Simulation summary

At the transition-state theory with Eckart tunneling on ωB97M-V//ωB97X-D3(BJ) level, the gas-phase reaction Hf(MeCp)2(CH3)2 + cyclo[OSiH2OSiH2] → Hf(OSiH2OSiH2CH3)(MeCp)2(CH3) (second reactant: a molecular model of a siloxane ring of two Si; surface modeled: silica) (remark: not checked against measurements; overstated, as the saddle lies below the reactants) shows a log10 of the rate constant in cm³ molecule⁻¹ s⁻¹ (100 °C, high-pressure limit) of -17.1, a log10 of the rate constant in cm³ molecule⁻¹ s⁻¹ (200 °C, high-pressure limit) of -17.0, a log10 of the rate constant in cm³ molecule⁻¹ s⁻¹ (300 °C, high-pressure limit) of -16.9 and a log10 of the rate constant in cm³ molecule⁻¹ s⁻¹ (400 °C, high-pressure limit) of -16.8.

According to transition-state theory with Eckart tunneling on ωB97M-V//ωB97X-D3(BJ), the gas-phase abstraction Ru(acac)2(CO)2 + H → Ru(CH3C(O)CHC(CH2)O)(acac)(CO)2 + H2 (acac: acetylacetonate) (remark: not checked against measurements) has a log10 of the rate constant in cm³ molecule⁻¹ s⁻¹ (100 °C, high-pressure limit) of -14.9, a log10 of the rate constant in cm³ molecule⁻¹ s⁻¹ (200 °C, high-pressure limit) of -14.1, a log10 of the rate constant in cm³ molecule⁻¹ s⁻¹ (300 °C, high-pressure limit) of -13.5 and a log10 of the rate constant in cm³ molecule⁻¹ s⁻¹ (400 °C, high-pressure limit) of -13.0.

At the transition-state theory with Eckart tunneling on ωB97M-V//ωB97X-D3(BJ) level, the silyl-transfer reaction SiCl4 + SiHCl3 → Si2Cl6 + HCl in the gas phase (remark: not checked against measurements) shows a log10 of the rate constant in cm³ molecule⁻¹ s⁻¹ (100 °C, high-pressure limit) of -56.2, a log10 of the rate constant in cm³ molecule⁻¹ s⁻¹ (200 °C, high-pressure limit) of -47.4, a log10 of the rate constant in cm³ molecule⁻¹ s⁻¹ (300 °C, high-pressure limit) of -41.6 and a log10 of the rate constant in cm³ molecule⁻¹ s⁻¹ (400 °C, high-pressure limit) of -37.5.

According to transition-state theory with Eckart tunneling on ωB97M-V//ωB97X-D3(BJ), the silyl-transfer reaction SiHCl3 + Si2H6 → SiH3SiCl3 + SiH4 in the gas phase (remark: not checked against measurements) has a log10 of the rate constant in cm³ molecule⁻¹ s⁻¹ (100 °C, high-pressure limit) of -51.5, a log10 of the rate constant in cm³ molecule⁻¹ s⁻¹ (200 °C, high-pressure limit) of -43.7, a log10 of the rate constant in cm³ molecule⁻¹ s⁻¹ (300 °C, high-pressure limit) of -38.6 and a log10 of the rate constant in cm³ molecule⁻¹ s⁻¹ (400 °C, high-pressure limit) of -35.0.

At the transition-state theory with Eckart tunneling on ωB97M-V//ωB97X-D3(BJ) level, the gas-phase reaction WF6 + Si(OH)(NH2)3 → W(OSi(NH2)3)F5 + HF (second reactant: a molecular model of a silanol on nitride; surface modeled: silicon nitride) (remark: not checked against measurements) shows a log10 of the rate constant in cm³ molecule⁻¹ s⁻¹ (100 °C, high-pressure limit) of -21.3, a log10 of the rate constant in cm³ molecule⁻¹ s⁻¹ (200 °C, high-pressure limit) of -20.0, a log10 of the rate constant in cm³ molecule⁻¹ s⁻¹ (300 °C, high-pressure limit) of -19.2 and a log10 of the rate constant in cm³ molecule⁻¹ s⁻¹ (400 °C, high-pressure limit) of -18.6.

According to transition-state theory with Eckart tunneling on PW6B95-D3(BJ)//ωB97X-D3(BJ), the silyl-transfer reaction VOCl3 + Si2H6 → VO(SiH3)Cl2 + SiH3Cl in the gas phase (remark: not checked against measurements) has a log10 of the rate constant in cm³ molecule⁻¹ s⁻¹ (100 °C, high-pressure limit) of -32.2, a log10 of the rate constant in cm³ molecule⁻¹ s⁻¹ (200 °C, high-pressure limit) of -28.4, a log10 of the rate constant in cm³ molecule⁻¹ s⁻¹ (300 °C, high-pressure limit) of -26.0 and a log10 of the rate constant in cm³ molecule⁻¹ s⁻¹ (400 °C, high-pressure limit) of -24.3.

At the transition-state theory with Eckart tunneling on ωB97M-V//ωB97X-D3(BJ) level, the gas-phase reaction RuO4 + SiF(OSiH3)3 → RuO3(OSi(OSiH3)3)F (second reactant: a molecular model of a fluoride; surface modeled: silica) (remark: not checked against measurements; a lower saddle may exist) shows a log10 of the rate constant in cm³ molecule⁻¹ s⁻¹ (100 °C, high-pressure limit) of -34.2, a log10 of the rate constant in cm³ molecule⁻¹ s⁻¹ (200 °C, high-pressure limit) of -30.1, a log10 of the rate constant in cm³ molecule⁻¹ s⁻¹ (300 °C, high-pressure limit) of -27.4 and a log10 of the rate constant in cm³ molecule⁻¹ s⁻¹ (400 °C, high-pressure limit) of -25.5.

At the transition-state theory with Eckart tunneling on PBE0-D3(BJ)//ωB97X-D3(BJ) (ωB97X-V for some structures) level, gas-phase ligand exchange between Co(CH2CHCH2)(CO)3 and AlCl3 to form CoCl(CO)3 and Al(CH2CHCH2)Cl2 (remark: not checked against measurements; needs a change of spin, so may be far slower; overstated, as the saddle lies below the reactants) shows a log10 of the rate constant in cm³ molecule⁻¹ s⁻¹ (100 °C, singlet path, high-pressure limit) of -15.8, a log10 of the rate constant in cm³ molecule⁻¹ s⁻¹ (200 °C, singlet path, high-pressure limit) of -14.9, a log10 of the rate constant in cm³ molecule⁻¹ s⁻¹ (300 °C, singlet path, high-pressure limit) of -14.9 and a log10 of the rate constant in cm³ molecule⁻¹ s⁻¹ (400 °C, singlet path, high-pressure limit) of -14.9.

At the transition-state theory with Eckart tunneling on CCSD(T)//ωB97X-D3(BJ) level, the gas-phase conversion of WO2Cl2 to WO2ClI via protonolysis by HI with release of HCl (remark: the same calculation in ωB97M-V missed its lab check on rates; its basis overbinds saddles with such heavy atoms, so the barrier is probably too low) shows a log10 of the rate constant in cm³ molecule⁻¹ s⁻¹ (100 °C, high-pressure limit) of -21.4, a log10 of the rate constant in cm³ molecule⁻¹ s⁻¹ (200 °C, high-pressure limit) of -19.7, a log10 of the rate constant in cm³ molecule⁻¹ s⁻¹ (300 °C, high-pressure limit) of -18.6 and a log10 of the rate constant in cm³ molecule⁻¹ s⁻¹ (400 °C, high-pressure limit) of -17.7.

According to transition-state theory with Eckart tunneling on PW6B95-D3(BJ)//ωB97X-D3(BJ), the silyl-transfer reaction SiH2Cl2 + Si2Cl6 → SiH2ClSiCl3 + SiCl4 in the gas phase (remark: not checked against measurements) has a log10 of the rate constant in cm³ molecule⁻¹ s⁻¹ (100 °C, high-pressure limit) of -49.9, a log10 of the rate constant in cm³ molecule⁻¹ s⁻¹ (200 °C, high-pressure limit) of -42.6, a log10 of the rate constant in cm³ molecule⁻¹ s⁻¹ (300 °C, high-pressure limit) of -37.7 and a log10 of the rate constant in cm³ molecule⁻¹ s⁻¹ (400 °C, high-pressure limit) of -34.3.

At the transition-state theory with Eckart tunneling on PW6B95-D3(BJ)//ωB97X-D3(BJ) level, the gas-phase protolysis Ni(CH2CHCH2)Cp + HI → NiCpI + CH3CHCH2 (remark: the same calculation in ωB97M-V missed its lab check on rates; needs a change of spin, so may be far slower) shows a log10 of the rate constant in cm³ molecule⁻¹ s⁻¹ (100 °C, triplet path, high-pressure limit) of -19.7, a log10 of the rate constant in cm³ molecule⁻¹ s⁻¹ (200 °C, triplet path, high-pressure limit) of -17.9, a log10 of the rate constant in cm³ molecule⁻¹ s⁻¹ (300 °C, triplet path, high-pressure limit) of -16.8 and a log10 of the rate constant in cm³ molecule⁻¹ s⁻¹ (400 °C, triplet path, high-pressure limit) of -15.9.

At the transition-state theory with Eckart tunneling on ωB97M-V//ωB97X-D3(BJ) level, the gas-phase ligand exchange SiH2I2 + Al(CH3)3 → SiHI2CH3 + AlH(CH3)2 (remark: not checked against measurements) shows a log10 of the rate constant in cm³ molecule⁻¹ s⁻¹ (100 °C, high-pressure limit) of -25.2, a log10 of the rate constant in cm³ molecule⁻¹ s⁻¹ (200 °C, high-pressure limit) of -23.2, a log10 of the rate constant in cm³ molecule⁻¹ s⁻¹ (300 °C, high-pressure limit) of -21.8 and a log10 of the rate constant in cm³ molecule⁻¹ s⁻¹ (400 °C, high-pressure limit) of -20.8.

At the transition-state theory with Eckart tunneling on ωB97M-V//ωB97X-D3(BJ) level, the gas-phase ligand exchange NbBr5 + Al(CH3)3 → Nb(CH3)Br4 + Al(CH3)2Br (remark: not checked against measurements; one step's saddle wasn't found in DFT; overstated, as the saddle lies below the reactants) shows a log10 of the rate constant in cm³ molecule⁻¹ s⁻¹ (100 °C, high-pressure limit) of -9.6, a log10 of the rate constant in cm³ molecule⁻¹ s⁻¹ (200 °C, high-pressure limit) of -9.6, a log10 of the rate constant in cm³ molecule⁻¹ s⁻¹ (300 °C, high-pressure limit) of -10.1 and a log10 of the rate constant in cm³ molecule⁻¹ s⁻¹ (400 °C, high-pressure limit) of -10.8.

At the transition-state theory with Eckart tunneling on PW6B95-D3(BJ)//ωB97X-D3(BJ) level, the gas-phase reaction HfCl4 + B(OH)(OSiH3)2 → Hf(OB(OSiH3)2)Cl3 + HCl (second reactant: a molecular model of boron's hydroxyl; surface modeled: silica) (remark: not checked against measurements; another of the model's groups binds in the highest saddle, which may lie too low) shows a log10 of the rate constant in cm³ molecule⁻¹ s⁻¹ (100 °C, high-pressure limit) of -16.0, a log10 of the rate constant in cm³ molecule⁻¹ s⁻¹ (200 °C, high-pressure limit) of -15.9, a log10 of the rate constant in cm³ molecule⁻¹ s⁻¹ (300 °C, high-pressure limit) of -15.8 and a log10 of the rate constant in cm³ molecule⁻¹ s⁻¹ (400 °C, high-pressure limit) of -15.7.

According to transition-state theory with Eckart tunneling on r2SCAN-D4//ωB97X-D3(BJ) (ωB97X-V for some structures), the gas-phase oxidative addition MoCp(CO)(NO) + HCl → MoHCpCl(CO)(NO) (remark: the same calculation in ωB97M-V missed its lab check on rates; in ωB97M-V at 300 °C it's limited by collisions, so only an upper bound; overstated, as the saddle lies below the reactants; may be far slower at low pressure) has a log10 of the rate constant in cm³ molecule⁻¹ s⁻¹ (100 °C, high-pressure limit) of -9.4, a log10 of the rate constant in cm³ molecule⁻¹ s⁻¹ (200 °C, high-pressure limit) of -9.4, a log10 of the rate constant in cm³ molecule⁻¹ s⁻¹ (300 °C, high-pressure limit) of -9.3 and a log10 of the rate constant in cm³ molecule⁻¹ s⁻¹ (400 °C, high-pressure limit) of -9.3.

According to transition-state theory with Eckart tunneling on PW6B95-D3(BJ)//ωB97X-D3(BJ), the gas-phase reaction RuO4 + SiH3OH → RuO3(OSiH3)(OH) (second reactant: a molecular model of a lone silanol, in its smallest model; surface modeled: silica) (remark: not checked against measurements) has a log10 of the rate constant in cm³ molecule⁻¹ s⁻¹ (100 °C, high-pressure limit) of -30.2, a log10 of the rate constant in cm³ molecule⁻¹ s⁻¹ (200 °C, high-pressure limit) of -26.8, a log10 of the rate constant in cm³ molecule⁻¹ s⁻¹ (300 °C, high-pressure limit) of -24.5 and a log10 of the rate constant in cm³ molecule⁻¹ s⁻¹ (400 °C, high-pressure limit) of -22.9.

According to transition-state theory with Eckart tunneling on PBE0-D3(BJ)//ωB97X-D3(BJ), the gas-phase reaction Si(OCH3)3(CH2CH2CH3) + Si(OH)(CH3)(OSiH3)2 → Si(CH3)(OSiH3)2(OSi(OCH3)2(CH2CH2CH3)) + CH3OH (second reactant: a molecular model of a silanol beside a methyl; surface modeled: a low-k organosilicate) (remark: not checked against measurements) has a log10 of the rate constant in cm³ molecule⁻¹ s⁻¹ (100 °C, high-pressure limit) of -26.2, a log10 of the rate constant in cm³ molecule⁻¹ s⁻¹ (200 °C, high-pressure limit) of -24.6, a log10 of the rate constant in cm³ molecule⁻¹ s⁻¹ (300 °C, high-pressure limit) of -23.5 and a log10 of the rate constant in cm³ molecule⁻¹ s⁻¹ (400 °C, high-pressure limit) of -22.7.

According to transition-state theory with Eckart tunneling on r2SCAN-D4//ωB97X-D3(BJ), the gas-phase reaction SiCl3(CH2CH2CH3) + Si(OH)2(OSiH3)2 → Si(OH)(OSiH3)2(OSiCl2(CH2CH2CH3)) + HCl (second reactant: a molecular model of a geminal silanol; surface modeled: silica) (remark: not checked against measurements; part of the path wasn't followed, so the barrier may be higher) has a log10 of the rate constant in cm³ molecule⁻¹ s⁻¹ (100 °C, high-pressure limit) of -25.1, a log10 of the rate constant in cm³ molecule⁻¹ s⁻¹ (200 °C, high-pressure limit) of -23.5, a log10 of the rate constant in cm³ molecule⁻¹ s⁻¹ (300 °C, high-pressure limit) of -22.5 and a log10 of the rate constant in cm³ molecule⁻¹ s⁻¹ (400 °C, high-pressure limit) of -21.7.

At the transition-state theory with Eckart tunneling on r2SCAN-D4//ωB97X-D3(BJ) level, the gas-phase ligand exchange WF6 + SiH2Cl2 → WClF5 + SiH2ClF (remark: not checked against measurements) shows a log10 of the rate constant in cm³ molecule⁻¹ s⁻¹ (100 °C, high-pressure limit) of -31.2, a log10 of the rate constant in cm³ molecule⁻¹ s⁻¹ (200 °C, high-pressure limit) of -27.7, a log10 of the rate constant in cm³ molecule⁻¹ s⁻¹ (300 °C, high-pressure limit) of -25.4 and a log10 of the rate constant in cm³ molecule⁻¹ s⁻¹ (400 °C, high-pressure limit) of -23.8.

At the transition-state theory with Eckart tunneling on r2SCAN-D4//ωB97X-D3(BJ) level, the gas-phase reaction of CuCl with CH3 to give atomic copper and CH3Cl (remark: not checked against measurements; the pair may be trapped as a complex) shows a log10 of the rate constant in cm³ molecule⁻¹ s⁻¹ (100 °C, high-pressure limit) of -15.5, a log10 of the rate constant in cm³ molecule⁻¹ s⁻¹ (200 °C, high-pressure limit) of -14.8, a log10 of the rate constant in cm³ molecule⁻¹ s⁻¹ (300 °C, high-pressure limit) of -14.4 and a log10 of the rate constant in cm³ molecule⁻¹ s⁻¹ (400 °C, high-pressure limit) of -14.1.

According to transition-state theory with Eckart tunneling on r2SCAN-D4//ωB97X-D3(BJ), the gas-phase ligand exchange Rh(CH2CHCH2)3 + AlCl3 → Rh(CH2CHCH2)2Cl + Al(CH2CHCH2)Cl2 (remark: not checked against measurements; in ωB97M-V at 300 °C it's limited by the products' separation, so only an upper bound; overstated, as the saddle lies below the reactants) has a log10 of the rate constant in cm³ molecule⁻¹ s⁻¹ (100 °C, high-pressure limit) of -19.8, a log10 of the rate constant in cm³ molecule⁻¹ s⁻¹ (200 °C, high-pressure limit) of -17.2, a log10 of the rate constant in cm³ molecule⁻¹ s⁻¹ (300 °C, high-pressure limit) of -15.5 and a log10 of the rate constant in cm³ molecule⁻¹ s⁻¹ (400 °C, high-pressure limit) of -14.3.

At the transition-state theory with Eckart tunneling on PBE0-D3(BJ)//ωB97X-D3(BJ) level, the silyl-transfer reaction Ga(C2H5)3 + Si2H6 → Ga(C2H5)2(SiH3) + SiH3CH2CH3 in the gas phase (remark: not checked against measurements) shows a log10 of the rate constant in cm³ molecule⁻¹ s⁻¹ (100 °C, high-pressure limit) of -31.7, a log10 of the rate constant in cm³ molecule⁻¹ s⁻¹ (200 °C, high-pressure limit) of -28.2, a log10 of the rate constant in cm³ molecule⁻¹ s⁻¹ (300 °C, high-pressure limit) of -25.9 and a log10 of the rate constant in cm³ molecule⁻¹ s⁻¹ (400 °C, high-pressure limit) of -24.3.

At the transition-state theory with Eckart tunneling on r2SCAN-D4//ωB97X-D3(BJ) level, the gas-phase abstraction Ti(N(CH3)2)3Cp + H → Ti(CH3NCH2)(N(CH3)2)2Cp + H2 (remark: not checked against measurements) shows a log10 of the rate constant in cm³ molecule⁻¹ s⁻¹ (100 °C, high-pressure limit) of -8.8, a log10 of the rate constant in cm³ molecule⁻¹ s⁻¹ (200 °C, high-pressure limit) of -9.1, a log10 of the rate constant in cm³ molecule⁻¹ s⁻¹ (300 °C, high-pressure limit) of -9.3 and a log10 of the rate constant in cm³ molecule⁻¹ s⁻¹ (400 °C, high-pressure limit) of -9.4.

At the transition-state theory with Eckart tunneling on r2SCAN-D4//ωB97X-D3(BJ) level, the formation of MoO(NH2NH)(OH)I2 from MoO2I2 and N2H4 via gas-phase addition (remark: not checked against measurements; may be far slower at low pressure) shows a log10 of the rate constant in cm³ molecule⁻¹ s⁻¹ (100 °C, high-pressure limit) of -20.4, a log10 of the rate constant in cm³ molecule⁻¹ s⁻¹ (200 °C, high-pressure limit) of -19.4, a log10 of the rate constant in cm³ molecule⁻¹ s⁻¹ (300 °C, high-pressure limit) of -18.7 and a log10 of the rate constant in cm³ molecule⁻¹ s⁻¹ (400 °C, high-pressure limit) of -18.1.

According to transition-state theory with Eckart tunneling on ωB97M-V//ωB97X-D3(BJ), gas-phase ligand exchange between Al(CH3)2Cl and Si2H6 to form AlH(CH3)2 and SiH3SiH2Cl (remark: not checked against measurements) has a log10 of the rate constant in cm³ molecule⁻¹ s⁻¹ (100 °C, high-pressure limit) of -26.0, a log10 of the rate constant in cm³ molecule⁻¹ s⁻¹ (200 °C, high-pressure limit) of -23.6, a log10 of the rate constant in cm³ molecule⁻¹ s⁻¹ (300 °C, high-pressure limit) of -22.0 and a log10 of the rate constant in cm³ molecule⁻¹ s⁻¹ (400 °C, high-pressure limit) of -20.8.

At the transition-state theory with Eckart tunneling on r2SCAN-D4//ωB97X-D3(BJ) level, the gas-phase abstraction Ru(PhEt)(chd) + H → Ru(cyclo[C(CHCH3)CHCHCHCHCH])(chd) + H2 (PhEt: ethylbenzene, chd: 1,3-cyclohexadiene) (remark: not checked against measurements) shows a log10 of the rate constant in cm³ molecule⁻¹ s⁻¹ (100 °C, high-pressure limit) of -10.8, a log10 of the rate constant in cm³ molecule⁻¹ s⁻¹ (200 °C, high-pressure limit) of -10.8, a log10 of the rate constant in cm³ molecule⁻¹ s⁻¹ (300 °C, high-pressure limit) of -10.7 and a log10 of the rate constant in cm³ molecule⁻¹ s⁻¹ (400 °C, high-pressure limit) of -10.7.

At the transition-state theory with Eckart tunneling on r2SCAN-D4//ωB97X-D3(BJ) level, the gas-phase reaction HfCl4 + Si(OH)2(OSiH3)2 → Hf(OSi(OH)(OSiH3)2)Cl3 + HCl (second reactant: a molecular model of a geminal silanol; surface modeled: silica) (remark: not checked against measurements; another of the model's groups binds in the highest saddle, which may lie too low; overstated, as the saddle lies below the reactants) shows a log10 of the rate constant in cm³ molecule⁻¹ s⁻¹ (100 °C, high-pressure limit) of -13.2, a log10 of the rate constant in cm³ molecule⁻¹ s⁻¹ (200 °C, high-pressure limit) of -13.9, a log10 of the rate constant in cm³ molecule⁻¹ s⁻¹ (300 °C, high-pressure limit) of -14.3 and a log10 of the rate constant in cm³ molecule⁻¹ s⁻¹ (400 °C, high-pressure limit) of -14.5.

According to transition-state theory with Eckart tunneling on r2SCAN-D4//ωB97X-D3(BJ), the gas-phase abstraction Ru(dmbd)(CO)3 + CH3 → Ru(CH3C(CH2)C(CH2)CH2)(CO)3 + CH4 (dmbd: 2,3-dimethylbutadiene) (remark: not checked against measurements) has a log10 of the rate constant in cm³ molecule⁻¹ s⁻¹ (100 °C, high-pressure limit) of -16.6, a log10 of the rate constant in cm³ molecule⁻¹ s⁻¹ (200 °C, high-pressure limit) of -16.0, a log10 of the rate constant in cm³ molecule⁻¹ s⁻¹ (300 °C, high-pressure limit) of -15.6 and a log10 of the rate constant in cm³ molecule⁻¹ s⁻¹ (400 °C, high-pressure limit) of -15.2.

At the transition-state theory with Eckart tunneling on ωB97M-V//ωB97X-D3(BJ) level, the homogeneous gas reaction in which RhCl(PF3)2 oxidatively adds CH3CH2I to afford Rh(C2H5)ClI(PF3)2 (remark: this method missed its lab check on rates; may be far slower at low pressure; backside and radical paths weren't searched) shows a log10 of the rate constant in cm³ molecule⁻¹ s⁻¹ (100 °C, high-pressure limit) of -17.1, a log10 of the rate constant in cm³ molecule⁻¹ s⁻¹ (200 °C, high-pressure limit) of -16.8, a log10 of the rate constant in cm³ molecule⁻¹ s⁻¹ (300 °C, high-pressure limit) of -16.6 and a log10 of the rate constant in cm³ molecule⁻¹ s⁻¹ (400 °C, high-pressure limit) of -16.4.

At the transition-state theory with Eckart tunneling on PBE0-D3(BJ)//ωB97X-D3(BJ) level, the gas-phase reaction Hf(CH3O)(MeCp)2(CH3) + Si(NH2)4 → Hf(CH3O)(MeCp)2(NH2) + Si(CH3)(NH2)3 (second reactant: a molecular model of an amino group; surface modeled: silicon nitride) (remark: not checked against measurements; another of the model's groups binds in the highest saddle, which may lie too low; part of the path wasn't followed, so the barrier may be higher) shows a log10 of the rate constant in cm³ molecule⁻¹ s⁻¹ (100 °C, high-pressure limit) of -31.7, a log10 of the rate constant in cm³ molecule⁻¹ s⁻¹ (200 °C, high-pressure limit) of -28.6, a log10 of the rate constant in cm³ molecule⁻¹ s⁻¹ (300 °C, high-pressure limit) of -26.6 and a log10 of the rate constant in cm³ molecule⁻¹ s⁻¹ (400 °C, high-pressure limit) of -25.1.

At the transition-state theory with Eckart tunneling on PBE0-D3(BJ)//ωB97X-D3(BJ) level, the homogeneous gas reaction HfI4 + CH3 → HfI3 + CH3I (abstraction route) (remark: not checked against measurements; in ωB97M-V at 300 °C it's limited by the products' separation, so only an upper bound; part of the path wasn't followed, so the barrier may be higher; strong spin-orbit coupling is left out) shows a log10 of the rate constant in cm³ molecule⁻¹ s⁻¹ (100 °C, high-pressure limit) of -24.3, a log10 of the rate constant in cm³ molecule⁻¹ s⁻¹ (200 °C, high-pressure limit) of -20.8, a log10 of the rate constant in cm³ molecule⁻¹ s⁻¹ (300 °C, high-pressure limit) of -18.5 and a log10 of the rate constant in cm³ molecule⁻¹ s⁻¹ (400 °C, high-pressure limit) of -16.9.

According to transition-state theory with Eckart tunneling on PBE0-D3(BJ)//ωB97X-D3(BJ), the silyl-transfer reaction PtCl2(CO)2 + SiH4 → Pt(SiH3)Cl(CO)2 + HCl in the gas phase (remark: not checked against measurements) has a log10 of the rate constant in cm³ molecule⁻¹ s⁻¹ (100 °C, high-pressure limit) of -27.2, a log10 of the rate constant in cm³ molecule⁻¹ s⁻¹ (200 °C, high-pressure limit) of -24.2, a log10 of the rate constant in cm³ molecule⁻¹ s⁻¹ (300 °C, high-pressure limit) of -22.2 and a log10 of the rate constant in cm³ molecule⁻¹ s⁻¹ (400 °C, high-pressure limit) of -20.8.